Calculated properties

Pt(111)/wz-Al₀.₆₇Sc₀.₃₃N(0001)/Pt(111) heterostructure under short-circuit conditions, 8 cation planes thick, ordered alloy with zigzag chains of the rarer cation, fcc Pt strained to fit the film, abrupt single-domain model, polarized from bottom to top, with one added H atom in the bottom electrode, one per 55 Å², neutral cell by r2SCAN+rVV10 (remark: not checked against measurements) -> formation energy of the inserted hydrogen atom relative to H₂ at 0 K, uncorrected 0.26 eV, defect-induced Bader electron gain of the bottom electrode's own atoms -0.04, net electrons gained by the top electrode's host atoms from the defect (QTAIM) -0.01, Bader charge of the added H -0.07 e, depth of the added H past the electrode's first metal plane 1.57 Å
Si2CN4 (space group Aea2), Rh on Si's site by r2SCAN (remark: this charge state isn't settled) -> shortest Rh–N bond length, q = -2 2.05 Å, magnitude of the Rh displacement from its lattice site for defect charge -2 0.40 Å